Calculated properties

With HSE06 ΔSCF on r2SCAN+rVV10 geometries, we obtain for a Cl atom (in Cl2Si; bonded to Si, and to Si of the surface) of the adsorbed product of the step SiCl3* → SiCl2* + Cl* (earlier: Si2Cl6 dissociates at its bond to SiCl3; SiCl3 = trichlorosilyl) on clean β-Si3N4(0001) surface (surface coverage 0.67 nm⁻²) (remark: its lab check passed, but had no case like this; the surface is metastable, as it has a lower form; the product may have lower forms) a core-level Cl 2p3/2 binding energy (from the vacuum level of the adsorbate-free surface, calibrated to one measured line) of 205.83 eV. With r2SCAN ΔSCF on r2SCAN+rVV10 geometries, we obtain for a Cl atom (bonded to W) of intact adsorbed WCl5 on adsorbate-free Mo(110) (surface coverage 0.89 nm⁻²) (remark: its lab check passed, but had no case like this; at best metastable, as a reacted form is lower; a charge-transfer final state, so the main line may lie higher) a core-level Cl 2p3/2 binding energy (from the Fermi level, calibrated to one measured line) of 197.25 eV. Calculations on a Cl atom (bonded to 3 Pt of the surface; one of 2 alike) of reacted Cl2 (split into 2 × Cl (on Pt)) on adsorbate-free Pt(111) (surface coverage 0.94 nm⁻²) with PBEsol ΔSCF on r2SCAN+rVV10 geometries (remark: other products may be lower) yield a core-level Cl 2p3/2 binding energy (from the Fermi level, calibrated to one measured line) of 198.52 eV. Calculations on a Cl atom (bonded to Al of the surface; one of 2 alike) of reacted SiCl2 (split into Si (on O) and 2 × Cl (on Al)) on clean α-Al2O3(0001) slab (surface coverage 0.73 nm⁻²) with PBEsol ΔSCF on r2SCAN+rVV10 geometries (remark: its lab check passed, but had no case like this; other products may be lower) yield a core-level Cl 2p3/2 binding energy (from the vacuum level of the adsorbate-free surface, calibrated to one measured line) of 203.04 eV. Calculations on a surface Cl atom (bonded to Al of the adsorbate; 0.4 Å below the adsorbate-free surface's top heavy atom) beside reacted AlMe2Cl (split into CH3AlCl2 (with Cl from the slab, on Cl) and CH3 (on Si)) on Cl/Si0.5Ge0.5(100)-(2×1) with two Cl per dimer, one on each atom (surface coverage 0.82 nm⁻²) with r2SCAN ΔSCF on r2SCAN+rVV10 geometries (remark: its lab check passed, but had no case like this; one random arrangement of the alloy; other products may be lower) yield a core-level Cl 2p3/2 binding energy (from the vacuum level of the adsorbate-free surface, calibrated to one measured line) of 204.14 eV. Calculations on a Cl atom (bonded to Si of the surface) of reacted GeCl4 (split into Cl3Ge (on Si) and Cl (on Si)) on (OH + H)/Si(100)-(2×1) (one pair per dimer, all OH on one side of the row) (surface coverage 0.85 nm⁻²) with r2SCAN ΔSCF on r2SCAN+rVV10 geometries (remark: its lab check passed, but had no case like this; the surface is metastable, as it has a lower form; includes a rearrangement of the slab; other products may be lower) yield a core-level Cl 2p3/2 binding energy (from the vacuum level of the adsorbate-free surface, calibrated to one measured line) of 203.70 eV. With r2SCAN ΔSCF on r2SCAN+rVV10 geometries, we obtain for a Cl atom (bonded to Hf of the surface; accepting an H bond from O) of reacted HCl (split into Cl (on Hf) and H (on O)) on OH-terminated m-HfO2(001) (7.6 bridging OH nm⁻²) (surface coverage 0.95 nm⁻²) (remark: its lab check passed, but had no case like this; other products may be lower) a core-level Cl 2p3/2 binding energy (from the vacuum level of the adsorbate-free surface, calibrated to one measured line) of 203.12 eV. With r2SCAN ΔSCF on r2SCAN+rVV10 geometries, we obtain for a Cl atom (in Cl3OW; bonded to W, and to Ir of the surface; one of 3 alike) of reacted WOCl4 (split into Cl3OW (on Ir and O) and Cl (on Ir)) on Ir(111)-(2×2)-O (θ = 1/4, fcc sites) (surface coverage 0.98 nm⁻²) (remark: its lab check passed, but had no case like this; other products may be lower) a core-level Cl 2p3/2 binding energy (from the Fermi level, calibrated to one measured line) of 198.69 eV.